DFT results

| Formula | Symmetry | System | Method | Remark | net reaction energy per atom removed [eV] |
|---|---|---|---|---|---|
| fluorinated monoclinic HfO2(-111), with 18.3 F per nm² | - | reaction Hf* + 4 F* + 4 Hhfac(g) → Hf vacancy + Hf(hfac)4(g) + 4 HF(g) at a top Hf atom (originally bonded to already come out onto the surface, 6.3 Å from its site, and has 6 F), in a rebuilt form of the surface, 1.31 nm² cell | HSE06-D3(BJ)//r²SCAN+rVV10 | r2SCAN+rVV10 missed its lab check on which materials etch; the surface has many rebuilt forms, and lower ones may exist; the surface is metastable, as it has a lower form | 2.12 |
| (111)-oriented β-PbF₂ surface | - | reaction Pb* + 2 F* + Sn(acac)2(g) → Pb vacancy + PbF(acac)(g) + SnF(acac)(g) at a top Pb atom (originally bonded to 7 F), 1.35 nm² cell | HSE06-D3(BJ)//r²SCAN+rVV10 | r2SCAN+rVV10 missed its lab check on which materials etch; the vacancy's form may be peculiar to r2SCAN+rVV10 | 2.59 |
| CoCl2(10-14) | - | reaction Co* + 2 Cl* + en(g) → Co vacancy + CoCl2(en)(g) (en = ethylenediamine) at a top Co atom (originally bonded to 5 Cl), 1.49 nm² cell | ωB97M-V//r²SCAN+rVV10 | not checked against measurements | 0.98 |
| fluorinated α-Al2O3(0001), with 15.3 F per nm² | - | reaction Al* + 3 F* + CH3CN(g) → Al vacancy + AlF3(CH3CN)(g) at a top Al atom (originally bonded to 3 O and 3 F), 1.37 nm² cell | rev-vdW-DF2//r²SCAN+rVV10 | not checked against measurements | 2.66 |
| fluorinated β-Ga₂O₃(010), θ(F) = 11.6 nm⁻² | - | reaction Ga* + 3 F* + 2 SiH4(g) → Ga vacancy + GaH2F(g) + 2 SiH3F(g) at a top Ga atom (originally bonded to 3 F and 2 O), 1.37 nm² cell | HSE06-D3(BJ)//r²SCAN+rVV10 | r2SCAN+rVV10 missed its lab check on which materials etch; the surface is metastable, as it has a lower form | 3.13 |
| ZnF₂(110) | - | reaction Zn* + 2 F* + 2 Si(CH3)3(OCH3)(g) → Zn vacancy + Zn(OCH3)2(g) + 2 SiF(CH3)3(g) at a top Zn atom (originally bonded to 5 F), 1.65 nm² cell | r²SCAN+rVV10 | this method missed its lab check on which materials etch | 3.71 |
| alpha-AlF₃(112̄0) | - | reaction Al* + 3 F* + Hhfac(g) → Al vacancy + AlF2(hfac)(g) + HF(g) at a top Al atom (originally bonded to 5 F), 1.39 nm² cell | RPBE//r²SCAN+rVV10 | r2SCAN+rVV10 missed its lab check on which materials etch | 1.58 |
| non-crystalline HfF₄ | - | reaction Hf* + 4 F* + TMEDA(g) → Hf vacancy + HfF4(TMEDA)(g) (TMEDA = tetramethylethylenediamine) at a top Hf atom (originally bonded to 6 F), 1.39 nm² cell | HSE06-D3(BJ)//r²SCAN+rVV10 | not checked against measurements; one site of one small amorphous model | 0.80 |
| clean NiO(100) slab | - | reaction Ni* + 2 Hacnac(g) → Ni vacancy holding 2 H + Ni(acnac)2(g) (acnac = 4-iminopent-2-en-2-olate) at a top Ni atom (originally bonded to 5 O), 1.38 nm² cell | RPBE//r²SCAN+rVV10 | r2SCAN+rVV10 missed its lab check on which materials etch | -0.66 |
| LaF3(0001) | - | reaction La* + 3 F* + 3 Ga(NMe2)3(g) → La vacancy + La(NMe2)3(g) + 3 GaF(NMe2)2(g) at a top La atom (originally bonded to 9 F), 1.33 nm² cell | RPBE//r²SCAN+rVV10 | r2SCAN+rVV10 missed its lab check on which materials etch | 5.08 |
| Rh(111) + adatom | - | reaction Rh* + 2 HCl(g) + CO(g) → RhCl2(CO)(g) + H2(g) at the added Rh atom (originally bonded to 3 Rh), 1.55 nm² cell | RPBE//r²SCAN+rVV10 | not checked against measurements; its electronic state is in doubt; r2SCAN+rVV10's magnetism here may be an artefact | -0.83 |
| β-ZrF4(-111) | - | reaction Zr* + 4 F* + 3 CH4(g) → Zr vacancy + ZrF(CH3)3(g) + 3 HF(g) at a top Zr atom (originally bonded to 6 F), 1.80 nm² cell | HSE06-D3(BJ)//r²SCAN+rVV10 | r2SCAN+rVV10 missed its lab check on which materials etch | 9.48 |
| Co(0001) + adatom | - | reaction Co* + 2 CO(g) → Co(CO)2(g) at the added Co atom (originally bonded to 3 Co), 1.31 nm² cell | rev-vdW-DF2//r²SCAN+rVV10 | not checked against measurements | -0.09 |
| NiCl₂(101̄4) | - | reaction Ni* + 2 Cl* + 2 H(Me2amd)(g) → Ni vacancy + Ni(Me2amd)2(g) + 2 HCl(g) (Me2amd = N,N'-dimethylacetamidinate) at a top Ni atom (originally bonded to 5 Cl), 1.44 nm² cell | r²SCAN+rVV10 | this method missed its lab check on which materials etch | 3.74 |
| bulk BaF2 | Fm-3m | etch reaction BaF2(s) + 2 Hacac(g) → Ba(acac)2(g) + 2 HF(g) | rev-vdW-DF2//r²SCAN+rVV10 | only r2SCAN+rVV10 has a lab check's verdict | 3.37 |
| β-ZrF4(100) with one added ZrF4 unit | - | reaction Zr* + 4 F* + 2 Hhfac(g) → ZrF2(hfac)2(g) + 2 HF(g) at the added Zr atom (originally bonded to 6 F), 1.54 nm² cell | rev-vdW-DF2//r²SCAN+rVV10 | r2SCAN+rVV10 missed its lab check on which materials etch | 1.13 |
| bixbyite-structure Y₂O₃(111) fluorinated to 3.1 F per nm² | - | reaction Y* + 3 F* + 3 Hacac(g) → Y vacancy + Y(acac)3(g) + 3 HF(g) at a top Y atom (originally bonded to 3 O and 3 F), 1.94 nm² cell | RPBE//r²SCAN+rVV10 | r2SCAN+rVV10 missed its lab check on which materials etch | 5.47 |
| ScF₃ (100) facet at its site of sixfold coordination | - | reaction Sc* + 3 F* + 2 Al(CH3)3(g) → Sc vacancy + ScF(CH3)2(g) + 2 AlF(CH3)2(g) at a top Sc atom (originally bonded to 6 F), 1.62 nm² cell | rev-vdW-DF2//r²SCAN+rVV10 | r2SCAN+rVV10 missed its lab check on which materials etch; includes a rearrangement of the surface; the vacancy's form may be peculiar to r2SCAN+rVV10 | 5.42 |
| F-terminated wurtzite ZnO(101̄0) with 11.9 F/nm² | - | reaction Zn* + 2 F* + 2 C2H6(g) → Zn vacancy + Zn(C2H5)2(g) + 2 HF(g) at a top Zn atom (originally bonded to 4 F and 1 O), 1.34 nm² cell | r²SCAN+rVV10 | this method missed its lab check on which materials etch; the surface is metastable, as it has a lower form | 4.79 |
| CuCl₂(s) | C2/m | etch reaction CuCl2(s) + THF(g) → CuCl2(THF)(g) | RPBE//r²SCAN+rVV10 | only r2SCAN+rVV10 has a lab check's verdict | 0.18 |
| LaCl₃(101̄0) | - | reaction La* + 3 Cl* + HI(g) → La vacancy + LaCl2I(g) + HCl(g) at a top La atom (originally bonded to 8 Cl), 1.96 nm² cell | r²SCAN+rVV10 | this method missed its lab check on which materials etch | 4.95 |
| MgCl2(10-14) | - | reaction Mg* + 2 Cl* + 2 Hhfac(g) → Mg vacancy + Mg(hfac)2(g) + 2 HCl(g) at a top Mg atom (originally bonded to 5 Cl), 1.56 nm² cell | ωB97M-V//r²SCAN+rVV10 | r2SCAN+rVV10 missed its lab check on which materials etch | 1.93 |
| YF₃(010) | - | reaction Y* + 3 F* + 3 Hhfac(g) → Y vacancy + Y(hfac)3(g) + 3 HF(g) at a top Y atom (originally bonded to 8 F), 1.66 nm² cell | RPBE//r²SCAN+rVV10 | r2SCAN+rVV10 missed its lab check on which materials etch | 2.49 |
| fluorinated (1̄11) surface of monoclinic ZrO₂ with 18.0 F atoms per nm² | - | reaction Zr* + 4 F* + Zn(C2H5)2(g) → Zr vacancy + ZrF3(C2H5)(g) + ZnF(C2H5)(g) at a top Zr atom (originally bonded to already come out onto the surface, 6.4 Å from its site, and has 6 F), in a rebuilt form of the surface, 1.33 nm² cell | rev-vdW-DF2//r²SCAN+rVV10 | r2SCAN+rVV10 missed its lab check on which materials etch; the surface has many rebuilt forms, and lower ones may exist; the surface is metastable, as it has a lower form | 3.13 |
| NiF₂(110) | - | reaction Ni* + 2 F* + Al(CH3)3(g) → Ni vacancy + NiF(CH3)(g) + AlF(CH3)2(g) at a top Ni atom (originally bonded to 5 F), 1.20 nm² cell | r²SCAN+rVV10 | this method missed its lab check on which materials etch | 4.76 |
| bulk ZnCl2 | Pna21 | etch reaction ZnCl2(s) + 2 Hacac(g) → Zn(acac)2(g) + 2 HCl(g) | rev-vdW-DF2//r²SCAN+rVV10 | only r2SCAN+rVV10 has a lab check's verdict | 1.73 |
| clean bixbyite In₂O₃(111) | - | reaction In* + 3 Hdmae(g) → In vacancy holding 3 H + In(dmae)3(g) (dmae = 2-dimethylaminoethoxide) at a top In atom (originally bonded to 5 O), 1.78 nm² cell | HSE06-D3(BJ)//r²SCAN+rVV10 | r2SCAN+rVV10 missed its lab check on which materials etch; the last uptake includes an O atom's return to its site | -0.12 |
| MgF₂(110) | - | reaction Mg* + 2 F* + 2 HCOOH(g) → Mg vacancy + Mg(HCOO)2(g) + 2 HF(g) at a top Mg atom (originally bonded to 5 F), 1.58 nm² cell | RPBE//r²SCAN+rVV10 | r2SCAN+rVV10 missed its lab check on which materials etch | 3.76 |
| non-crystalline AlOF | - | reaction Al* + 3 F* + H(Me2amd)(g) → Al vacancy + AlF2(Me2amd)(g) + HF(g) (Me2amd = N,N'-dimethylacetamidinate) at a top Al atom (originally bonded to 4 F and 2 O), in a rebuilt form of the surface, 1.39 nm² cell | RPBE//r²SCAN+rVV10 | r2SCAN+rVV10 missed its lab check on which materials etch; one site of one small amorphous model | 2.79 |
| InF₃(s) | R-3c | etch reaction InF3(s) + 2 H(Me2amd)(g) → InF(Me2amd)2(g) + 2 HF(g) (Me2amd = N,N'-dimethylacetamidinate) | r²SCAN+rVV10 | - | 2.82 |
| am-HfO₂ with 6.7 F per nm² of surface | - | reaction Hf* + 4 F* + Si(CH3)3(OCH3)(g) → Hf vacancy + HfF3(OCH3)(g) + SiF(CH3)3(g) at a top Hf atom (originally bonded to 5 F and 1 O), 1.19 nm² cell | HSE06-D3(BJ)//r²SCAN+rVV10 | r2SCAN+rVV10 missed its lab check on which materials etch; one patch of a glass that a learned potential made; the surface is metastable, as it has a lower form | 3.79 |
| Mo(110) with an adatom | - | reaction Mo* + 3 Hhfac(g) → Mo(hfac)3(g) + 1.5 H2(g) at the added Mo atom (originally bonded to 4 Mo), 1.75 nm² cell | r²SCAN+rVV10 | not checked against measurements | -2.31 |